r2SCAN on HSE06 geometries run on beta-silicon nitride, substitutional As impurity at the N site (As_N), charge -1, spin 1/2, on the N site with 3 Si at a mean 1.74 Å, about C1 symmetry, nucleus: N with 3 Si at 1.71 to 1.76 Å, 1.76 Å from the atom with the most spin (remark: this charge is never the stable one; in a test radical the isotropic part was over 25% off the all-electron value) finished: isotropic ¹⁴N hyperfine coupling a = 83.7 MHz, axial ¹⁴N hyperfine coupling b (A∥ = a + 2b) = 3.66 MHz